First-principles data

Aniline adsorbed on W(110), with half a layer of O in threefold hollows (2×1) (1.13 nm² cell) was studied in transition-state theory on r2SCAN+rVV10 (remark: not checked against measurements), where its Arrhenius activation energy of molecular desorption (250 °C) equals 1.22 eV, its log10 of the prefactor of molecular desorption in s⁻¹ (250 °C) equals 18.0, its log10 of the rate constant of molecular desorption in s⁻¹ (150 °C) equals 3.4, its log10 of the rate constant of molecular desorption in s⁻¹ (250 °C) equals 6.2, its log10 of the rate constant of molecular desorption in s⁻¹ (350 °C) equals 8.1 and its log10 of the rate constant of molecular desorption in s⁻¹ (450 °C) equals 9.4.

An O atom (bonded to 2 In and 1 Zn; 3.64 Å from the defect) at interstitial H (charge -1; as a hydroxyl; nearest metals Ga at 2.5 Å, Zn at 2.6 Å, Ga at 2.6 Å, In at 2.8 Å and Ga at 3.0 Å) in amorphous InGaZnO4 generated with a cooling rate of 270 K/ps was studied in LAK on r2SCAN geometries (remark: such values missed their lab check; a learned potential made the glass; metals trap two of the electrons, and in HSE06 such forms are almost never as stable as charge +1; includes a lasting rearrangement of the glass; the sign means little, as η is near 1), where its quadrupole coupling C_Q of ¹⁷O equals -4.84 MHz.

An O atom (bonded to 3 In at 2.03 to 2.07 Å) in amorphous In-Ga mixed oxide with a molar In-to-Ga ratio of 1:1 (defect-free, melt-quenched sample 2) was studied in r2SCAN with semicore states (remark: such values missed their lab check; a learned potential made the glass), where its quadrupole coupling C_Q of ¹⁷O equals 5.28 MHz.

The reaction [C4H9S]* + RuCp2 → C5H5* + [C4H9S]Ru(C5H5) (RuCp2 = bis(cyclopentadienyl)ruthenium) at a full inhibitor layer of butanethiol (bound by BuSH → C4H9S* + ½ H2; 5.7 per nm²) on clean Ru(0001) surface (in-plane cell area 1.57 nm²) was studied in rev-vdW-DF2//r2SCAN+rVV10 (remark: not checked against measurements), where its reaction energy (from the separated reactants to the separated products) equals 2.89 eV.

the gas-phase reaction Mo(CO)5(OH2) → Mo(CO)5 + H2O was studied in a collision-limit estimate on ωB97M(2)//PBE0-D3(BJ) (remark: not checked against measurements), where its log10 of an upper bound on the high-pressure rate constant in s⁻¹ (200 °C) equals 7.5, its log10 of an upper bound on the high-pressure rate constant in s⁻¹ (300 °C) equals 9.0 and its log10 of an upper bound on the high-pressure rate constant in s⁻¹ (400 °C) equals 10.1.

Within r2SCAN on HSE06 geometries, a pair made of aluminum on the silicon site and the hydrogen interstitial in disilicon dinitride oxide in Cmc2_1, No. 36 (charge -1, spin 1/2, about C1 symmetry, nucleus: Si with 1 O at 1.64 Å and 3 N at 1.68 to 1.74 Å, 3.1 Å from the atom with the most spin) (remark: this charge is never the stable one) is found to have a net spin on the atom (in its Voronoi cell) of 0.001 electrons.

the gas-phase dissociation InH2(OSiMe3)⁻ → InH2 + OSiMe3⁻ was studied in ωB97M-V//ωB97X-D3(BJ) (remark: not checked against measurements), where its dissociation energy at 0 K equals 2.10 eV.

Within r2SCAN-D4//ωB97X-D3(BJ), the silyl-transfer reaction SiH2Cl2 + SiH4 → SiH3SiHCl2 + H2 in the gas phase (remark: not checked against measurements) is found to have a reaction enthalpy at 298 K of 7.6 kJ/mol.

Within ωB97X-D3(BJ), the gas-phase reaction between GaF3 and atomic H yielding GaF2 and HF by abstraction is found to have a Ga-F distance (reacting bond in the first reactant) of 1.73 Å, a Ga-F Mayer bond order (reacting bond in the first reactant) of 1.06 and a Hirshfeld charge on the Ga in the first reactant of 0.83 e.

an Si atom occupying an Ta site in amorphous Ta4N5 (mean value over the sites sampled) was studied in RPBE on r2SCAN geometries (remark: not checked against measurements; a learned potential made the glass; sites were chosen for an easy hop of the host's atom), where its barrier to hop into a neighbouring Ta vacancy equals 0.58 eV.

Within r2SCAN, titanium(III) nitride in Fm-3m, No. 225 (stretched equally in all directions within (100), thickness unconstrained) is found to have a mean in-plane true stress (at 0.8% biaxial strain) of 5.35 GPa, a mean in-plane true stress (at 2% biaxial strain) of 12.2 GPa and a mean in-plane true stress (at 4% biaxial strain) of 21.4 GPa.

a single Cu adatom on a monolayer of Cu adopting the in-plane lattice of Mo(110) was studied in transition-state theory on r2SCAN+rVV10 (remark: not checked against measurements; it's partly embedded in the top layer; the added element's arrangement is assumed), where its rate per path of hopping in the easiest direction (25 °C) equals 110000 s⁻¹, its rate per path of hopping in the easiest direction (100 °C) equals 3.9e+06 s⁻¹, its rate per path of hopping in the easiest direction (250 °C) equals 2.1e+08 s⁻¹ and its rate per path of hopping in the easiest direction (400 °C) equals 2e+09 s⁻¹.

HfCl4 adsorbed on a full inhibitor layer of pyridine (bound by pyridine → C5H4N* + ½ H2; 4.7 per nm²), less one molecule per cell, on clean Cu(111) surface (in-plane cell area 1.48 nm²) was studied in transition-state theory on r2SCAN+rVV10 (remark: not checked against measurements; it binds more strongly between the inhibitors; rates may be too high at low temperature; with estimated vibrations), where its Arrhenius activation energy of molecular desorption (250 °C) equals 0.62 eV, its log10 of the prefactor of molecular desorption in s⁻¹ (250 °C) equals 16.0, its log10 of the rate constant of molecular desorption in s⁻¹ (150 °C) equals 8.6, its log10 of the rate constant of molecular desorption in s⁻¹ (250 °C) equals 10.0 and its log10 of the rate constant of molecular desorption in s⁻¹ (350 °C) equals 10.9.

Iridium on the silicon site in 4H-carborundum in P6_3mc, No. 186 (ground-state configuration in each charge state) was studied in DD-r2SCAN (remark: its two charges lie on unlike sites or axes; not checked against measurements), where its transition level above valence band (+1/0) equals 1.89 eV, its pressure coefficient of the transition level's height above the valence band (+1/0) equals 3 meV/GPa and its pressure coefficient of the transition level's depth below the conduction band (+1/0) equals 0 meV/GPa.

The reaction Si-O + HBr → Si-Br + H-O of one molecule with one Si-O bond in organosilicate glass (SiCOH) in porous form (methyl:Si = 2:3, cell formula Si27C18O45H54) (one site picked for a low-lying TS, d(Si–O) = 1.64 Å, ∠Si–O–Si = 128°, attacked Si bound to 3 O + 1 C, leaving O to 2 Si) was studied in r2SCAN+rVV10 (remark: this method missed its lab check on reaction energies; the glass is a bond-switching model), where its reaction energy (from the free gas and the empty glass, negative if favourable) equals -0.17 eV.

Within B2GP-PLYP-D3(BJ)//ωB97X-D3(BJ), the formation of the SiH(OH)⁺/H⁻ ion pair in electron collisions with free SiH2(OH) molecules (remark: not checked against measurements) is found to have a thermochemical threshold energy at 0 K of 10.45 eV.

Within HISS + one-dimensional multiphonon theory with HSE06 coupling, N on O's site in wurtzite ZnO in P63mc (net spin 1 μB at charge 0 and 0 μB at charge -1) (remark: this level is far from its measurements; from an extrapolated curve; other routes probably dominate; near or past the s-wave limit, so it only shows fast capture; depends on where the coupling is taken; such values missed their lab check badly, and real capture can be far faster) is found to have a direct multiphonon capture cross-section at 300 K (hole capture at charge -1) of 3.1e-18 cm².

Within r2SCAN+rVV10, one N2 molecule in amorphous SiO2 containing one OH for every six silicon atoms (simulated as Si36O75H6) (most favorable site in one cell, center to nearest glass atom 3.01 Å before insertion, shortest contact after insertion 3.02 Å for N–O, no thermal motion) (remark: the glass is a bond-switching model) is found to have a Bader charge of the molecule of -0.01 e, a bond length in the molecule of 1.112 Å, a largest displacement of an atom of the glass of 0.08 Å and a strain energy of the glass of 0.01 eV.

Within RPBE on rescaled PBEsol geometries, a free-standing 0.64 nm diameter [111] nanowire of CoAl in Pm-3m (14 atoms per repeat, as Al7Co7) is found to have a largest atomic magnetic moment of 0.81 μB, a lowest atomic magnetic moment (negative if opposed to the largest) of -0.03 μB and a net sum of the atomic magnetic moments (per 14-atom cell) of 4.99 μB.

Within ωB97X-D3(BJ), gaseous RuOBr (name: bromooxoruthenium) (remark: a ground state's spin is unsure) is found to have a zero-point energy of 0.090 eV.

A C atom (bonded to 3 Si at 1.84 to 1.85 Å; 0.0 Å from the defect's centre; 1.4 Å into the 4H-SiC from the interface) at a C dangling bond (backed by three Si) (charge 0; spin moment 1 μB; 1.4 Å into the 4H-SiC from the interface) in a stack of SiO2/4H-SiC(1-100) was studied in HSE06 (remark: one small model of the interface), where its intrinsic-atomic-orbital (IAO) charge of C (ground state) equals -0.83 e.

the entrance-channel complex of the gas-phase Al(CH3)2Cl + SiH2Cl2 → Al(SiHCl2)(CH3)2 + HCl silylation (in the singlet electronic state) was studied in ωB97X-D3(BJ), where its Al-Cl distance (bond that the reaction breaks) equals 2.15 Å, its Al-Cl Mayer bond order (bond that the reaction breaks) equals 0.99, its H-Si distance (bond that the reaction breaks) equals 1.46 Å, its H-Si Mayer bond order (bond that the reaction breaks) equals 0.95, its Al-Si distance (bond that the reaction forms) equals 3.54 Å and its Al-Si Mayer bond order (bond that the reaction forms) equals 0.00.

Within rev-vdW-DF2//r2SCAN+rVV10, Mo(CO)6 adsorbed on amorphous Ta2O5 with 4.7 OH/nm² (in-plane cell area 1.27 nm²) (remark: not checked against measurements; one patch of a glass that a learned potential made; the slab has a lower form) is found to have a molecular adsorption energy (negative if bound) of -0.61 eV.

Within HISS, O vacancy with 2 added H atoms near the monoclinic HfO2(001)/amorphous SiO2 interface (distance to interface 2 = 0.5 Å, in m-HfO2) (remark: one site in one model; includes a wider rearrangement of the stack; the passivant doesn't stay bonded at the defect; a nearby site is lower; a lower state of another sort isn't counted; not checked against measurements) is found to have a binding energy (positive if bound) relative to 2 free H atoms (Fermi level at the VBM of monoclinic HfO2) of 11.49 eV.

the P21/c monoclinic phase of Hf0.5Zr0.5O2 with La dopants at 12.5% of cation sites and charge-neutralizing O vacancies at 3.12% of sites (stress-free, Hf14Zr14La4O62 SQS supercell, one configuration) was studied in r2SCAN (remark: not checked against measurements), where its shortest edge of the pseudocubic cell equals 5.214 Å, its middle edge of the pseudocubic cell equals 5.258 Å and its longest edge of the pseudocubic cell equals 5.366 Å.

Within r2SCAN ΔSCF, a W atom (bonded to 1 O at 2.29 Å, 10 W at 2.60 to 3.35 Å and 1 Hf at 2.73 Å; in the electrode's outer plane) in a stack of pair of W(110) electrodes separated by amorphous HfO2 (remark: atoms' shifts narrowly missed their lab check; one small model of the interface; the stack has a lower, rebuilt form) is found to have a core-level W 4f7/2 binding energy (from the Fermi level, calibrated to one measured line) of 30.80 eV and a core-level W 4f binding-energy shift (relative to the mean line inside the electrode) of -0.28 eV.

Within PBE0-D3(BJ) on r2SCAN+rVV10 geometries, the reaction Si-N + HCl → Si-Cl + H-N of one molecule with one Si-N bond in amorphous SiOCN with 11 at.% H (Si40O40N18C10H14 model) (for one 1.75 Å bond chosen to give a low-energy product, with 2 O plus 2 N around the Si under attack and 3 Si around the leaving N, at 125° and 126° to the bond) (remark: the glass is a bond-switching model) is found to have a theoretical gap of the cell at Γ (before the molecule comes) of 6.04 eV, a theoretical gap of the cell at Γ (with the molecule beside it, before it reacts) of 6.04 eV and a theoretical gap of the cell at Γ (in the product) of 6.07 eV.

the gas-phase dissociative ionization e⁻ + SnCl4(OMe2) → SnCl3(OMe2)⁺ + Cl + 2 e⁻ was studied in r2SCAN-D4//ωB97X-D3(BJ) (remark: not checked against measurements), where its thermochemical threshold energy at 0 K equals 10.42 eV.

Within scalar-relativistic Hartree-Fock, an isolated neutral Na–Cu atom pair (lowest state found, E(AB) − E(A) − E(B)) (remark: not checked against measurements) is found to have an interaction energy (1 Å apart) of 50.83 eV, an interaction energy (1.1 Å apart) of 31.62 eV, an interaction energy (1.2 Å apart) of 20.15 eV, an interaction energy (1.3 Å apart) of 13.20 eV, an interaction energy (1.4 Å apart) of 8.875 eV and an interaction energy (1.5 Å apart) of 6.092 eV.

Within PBE0-D3(BJ), gaseous AlMe2(acac) (acac: acetylacetonato) is found to have a Al-C distance (centre to ligand) of 1.955 Å, a Al-O distance (centre to ligand) of 1.846 Å, an intrinsic atomic orbital charge on the central Al of 1.25 e and a Bader charge on the central Al of 2.42 e.

Within RPBE//rev-vdW-DF2, Rh(C2H4)Cl2* → RhCl2* + C2H4* on Al/Rh-terminated RhAl(110) (remark: DFT didn't follow the whole path) is found to have an activation barrier from the adsorbed reactant of 0.71 eV.

Within r2SCAN on HSE06 geometries, a pair made of phosphorus on the silicon site and the oxygen interstitial in beta-trisilicon tetranitride (charge 0, spin 1/2, about Cs symmetry, nucleus: N with 3 Si at 1.74 to 1.75 Å, 2.8 Å from the atom with the most spin, mean of 2 alike) is found to have a quadrupole coupling eQVzz/h of ¹⁴N of -1.79 MHz and a net spin on the atom (in its Voronoi cell) of 0.071 electrons.